Computed values

Pd20Sn13 [C2] by r2SCAN meta-GGA → bulk modulus B 133 GPa
Mg15BeSnSi15As32(10-1) surface [P1] by r2SCAN meta-GGA → surface energy 0.75 J/m²
Mn9Al [P4/nmm] by r2SCAN meta-GGA → bulk modulus B 73 GPa
WCo6Ga [Fm-3m] by r2SCAN meta-GGA → bulk modulus B 200 GPa
Heusler Cu2TiIn [Fm-3m] by r2SCAN meta-GGA → ΔHf -0.16 eV atom⁻¹
RhPt2 [Immm] by r²SCAN+rVV10 → net magnetic moment μ 0.64 μB per atom
Cs2GeAs2 [Ibam] by rev-vdW-DF2 → ΔHf -0.47 eV atom⁻¹
VWNiPt3 [Pmm2] by r2SCAN meta-GGA → cell volume per atom 14.2 Å^3/atom